diamond cubic Si (Fd-3m), Sn on Si's site next to a vacancy of Si, charge -1, spin 1/2, about C2h symmetry, nucleus: Si with 3 Si at 2.34 to 2.40 Å and 1 Sn at 2.81 Å, 3.8 Å from the atom with the most spin, mean of 2 alike
functional: r2SCAN on HSE06 geometries
remark: sensitive to the k-mesh; rough, as it's sensitive to the k-mesh; the isotropic part lacks core polarization
Si-29 contact hyperfine constant: 66.9 MHz
b(²⁹Si) (A∥ = a + 2b): 5.21 MHz

beta-Si3N4 (P63/m), vacancy of N next to a vacancy of Si, charge 0, spin 1/2, on the N site with 3 Si at a mean 1.73 Å, about Cs symmetry, nucleus: Si with 4 N at 1.73 to 1.74 Å, 4.04 Å from the atom with the most spin, mean of 2 alike
functional: PBEsol on HSE06 geometries
remark: the isotropic part lacks core polarization
Si-29 contact hyperfine constant: -2.43 MHz
b(²⁹Si) (A∥ = a + 2b): -0.52 MHz

4H-SiC, O-vacancy pair (O_C–v_C), 4H polytype, charge -1, spin 1/2, on the hexagonal site of C and the quasi-cubic site of C, about Cs symmetry, nucleus: Si with 3 C at 1.90 to 1.97 Å and 1 Si at 2.42 Å, 2.42 Å from the atom with the most spin, mean of 2 alike
functional: PBEsol on HSE06 geometries
remark: the isotropic part lacks core polarization
Si-29 contact hyperfine constant: -75.5 MHz
b(²⁹Si) (A∥ = a + 2b): -8.03 MHz

α-quartz SiO2 (P3221), P dopant on an O site (P_O), charge +1, spin 1, about C1 symmetry, nucleus: Si with 3 O at 1.59 Å and 1 P at 2.23 Å, 2.23 Å from the atom with the most spin
functional: HSE06 hybrid DFT
remark: the ground state is unsure; the isotropic part lacks core polarization
Si-29 contact hyperfine constant: -11.2 MHz
b(²⁹Si) (A∥ = a + 2b): -2.22 MHz